At the MPB, on r2SCAN level, CsPaO3 [Pm-3m, #221] (gap: own, wavelength: 450, height: 90) shows a least pitch of two waveguides at 450 nm of 615 nm. According to MPB, on r2SCAN with the gap of HSE06, Y4Ga2O9 [P2_1/c, #14] has a least pitch of two waveguides at 450 nm of 986 nm. At the MPB, on r2SCAN with the gap of HSE06 level, KLa2NbO6 [C2/m, #12] shows a least pitch of two waveguides at 450 nm of 824 nm. According to MPB, on r2SCAN with the gap of HSE06, NaNbO3 [R3c, #161] has a least pitch of two waveguides at 450 nm of 641 nm. At the MPB, on r2SCAN with the gap of HSE06 level, CaGa4O7 [C2/c, #15] shows a least pitch of two waveguides at 450 nm of 1234 nm. According to MPB, on r2SCAN with the gap of HSE06, cubic double perovskite Pb2MgWO6 has a least pitch of two waveguides at 450 nm of 491 nm. At the MPB, on r2SCAN with the gap of HSE06 level, NaBi5Ta4O18 [Cm] shows a least pitch of two waveguides at 450 nm of 584 nm. At the MPB, on r2SCAN with the gap of HSE06 level, SrNb6O16 [Amm2] shows a least pitch of two waveguides at 450 nm of 504 nm. According to MPB, on r2SCAN with the gap of HSE06, Ba3B2N4 [P2_12_12_1, #19] has a least pitch of two waveguides at 450 nm of 641 nm. At the MPB, on r2SCAN with the gap of HSE06 level, BeAl2SiN4 [Pmn2_1, #31] shows a least pitch of two waveguides at 450 nm of 795 nm. According to MPB, on r2SCAN with the gap of HSE06, Ba5Ta4O15 [P-3m1, #164] has a least pitch of two waveguides at 450 nm of 715 nm. According to MPB, on r2SCAN with the gap of HSE06, BaYInO4 [Pca2_1, #29] has a least pitch of two waveguides at 450 nm of 823 nm. According to MPB, on r2SCAN with the gap of HSE06, Ba3MgTa2O9 [P-3m1] has a least pitch of two waveguides at 450 nm of 755 nm. According to MPB, on r2SCAN with the gap of HSE06, BaLaGaO4 [Cmc2_1, #36] has a least pitch of two waveguides at 450 nm of 774 nm.